{"formula": "beta-Ga2O3", "sg": "C2/m", "case": "(100) surface, 17.9 Å film", "xc": "PBEsol+D3", "E_vac − E_VBM [eV]": 7.08}